| Compound | Space group | Case | Functional | Result |
|---|---|---|---|---|
| Al1 In3 Zn2 Zr6 | I4mm, #107 | on the lattice of Ti6Zn2AlIn3 | PBEsol | electronic DOS in a window of about ±0.4 eV centered on the Fermi energy 0.597 states/eV per atom |
| Cd1 In1 Ti10 | C2/m, #12 | -3% uniaxial strain along [100], other dimensions held | r2SCAN+rVV10 | electronic DOS in a window of about ±0.4 eV centered on the Fermi energy 1.194 states/eV per atom |
| Al4 Ru2 Sc3 Ti3 | I4/mmm, #139 | - | HSE06 | electronic DOS in a window of about ±0.4 eV centered on the Fermi energy 0.530 states/eV per atom; maximum zone-centre vibrational frequency of the computational cell 367.8 cm⁻¹; Sc3RuAl2–Ti3RuAl2 mixing energy (P4/mmm endmembers as reference) 37.59 meV atom⁻¹ |
| Pd2 Zr1 | Fmmm, #69 | - | PBEsol | electronic DOS in a window of about ±0.4 eV centered on the Fermi energy 0.560 states/eV per atom; maximum zone-centre vibrational frequency of the computational cell 202.8 cm⁻¹ |
| PdTe5 | P2/m | - | SCAN | electronic DOS in a window of about ±0.4 eV centered on the Fermi energy 0.413 states/eV per atom |
| Ge7 Pb2 Si3 | P3m1, #156 | - | HISS | electronic DOS in a window of about ±0.4 eV centered on the Fermi energy 0.081 states/eV per atom |
| Hf6 In2 Mo3 Tl1 | Cmmm, #65 | - | LDA (VWN) | electronic DOS in a window of about ±0.4 eV centered on the Fermi energy 0.593 states/eV per atom |
| Ba1 Cd2 Sb2 | Fmmm, #69 | - | PBEsol | electronic DOS in a window of about ±0.4 eV centered on the Fermi energy 0.153 states/eV per atom; maximum zone-centre vibrational frequency of the computational cell 146.3 cm⁻¹ |
| Hg3Cu | Pm-3m | - | LDA | electronic DOS in a window of about ±0.4 eV centered on the Fermi energy 0.367 states/eV per atom |
| C2 Ga1 V3 | P63/mmc, #194 | - | SOGGA11 | electronic DOS in a window of about ±0.4 eV centered on the Fermi energy 0.632 states/eV per atom |
| Ge8 Pb3 Sn1 | Pmm2, #25 | at 1 GPa | LDA | electronic DOS in a window of about ±0.4 eV centered on the Fermi energy 0.170 states/eV per atom |
| Al4 Cu1 Ir1 | P4/mcc, #124 | - | vdW-DF-cx | electronic DOS in a window of about ±0.4 eV centered on the Fermi energy 0.417 states/eV per atom |
| Cu2 Sc1 Si2 | Fmmm, #69 | - | PBEsol | electronic DOS in a window of about ±0.4 eV centered on the Fermi energy 0.249 states/eV per atom; maximum zone-centre vibrational frequency of the computational cell 522.5 cm⁻¹ |
| Ge1 Sn3 Ti4 Y4 | I4mm, #107 | - | HSE03 | electronic DOS in a window of about ±0.4 eV centered on the Fermi energy 0.499 states/eV per atom; spin polarization P close to the Fermi level -11.66 %; maximum local spin moment 0.915 Bohr magnetons |
| Si5C | Imm2 | - | optB88-vdW | electronic DOS in a window of about ±0.4 eV centered on the Fermi energy 0.062 states/eV per atom |
| Te1 Ti1 | Pnma, #62 | - | TPSS | electronic DOS in a window of about ±0.4 eV centered on the Fermi energy 0.751 states/eV per atom |